Calculated properties

wurtzite gallium nitride in P6_3mc, hexagonal, Rh interstitial, charge +3, atom: Rh with 6 N at 2.15 to 2.21 Å and 6 Ga at 2.32 to 2.76 Å, part of the defect by PBEsol ΔSCF on r2SCAN geometries (remark: such values missed their lab check, which had only other elements; less sure, as charge may have moved towards the hole) -> Rh 3d XPS chemical shift vs. interstitial Rh (q = -1) 4.92 eV
cubic diamond (carbon), substitutional Rh, charge -1, atom: Rh with 10 C at 1.82 to 2.56 Å, part of the defect by r2SCAN ΔSCF (remark: such values missed their lab check, which had only other elements; the ground state's spin is unsure; one k-point can split like atoms by about 0.3 eV) -> Rh 3d core-level shift with respect to Rh_C in the +1 charge state -3.78 eV, initial-state Rh 3d binding-energy shift with respect to the Rh_C defect with charge +1 -3.89 eV, core-hole screening contribution to the Rh 3d binding-energy shift with respect to substitutional Rh_C with charge +1 0.11 eV